DFT results

With r2SCAN on HSE06 geometries, we obtain for a Ti_i center in beta-Si3N4 (charge +1, spin 3/2, about S6 symmetry, nucleus: N with 3 Si at 1.73 to 1.74 Å, 3.28 Å from the atom with the most spin, mean of 6 alike) a C_Q(¹⁴N) of -2.26 MHz and an integrated spin magnetization in the atom's Voronoi volume of 0.028 electrons.